DFT results

| Compound | Case | Theory | Remark | Maximum recoil energy E_r,max of O slab atoms [eV] | Maximum recoil energy E_r,max of Si slab atoms [eV] | Maximum recoil energy E_r,max of F slab atoms [eV] |
|---|---|---|---|---|---|---|
| rearranged form of amorphous SiO2 with F | one impact of a neutral 35 eV Ar atom, incident along the normal, aimed at a point 0.1 Å from the middle of the widest gap between the top atoms, on a line that passes 1.84 Å from F 0.5 Å below the top and 1.56 Å from O 1.2 Å below the top, slab at 0 K | r2SCAN molecular dynamics | the total energy wasn't well conserved; one trajectory, not a mean; a learned potential made the glass | 8.71 | 2.67 | 1.36 |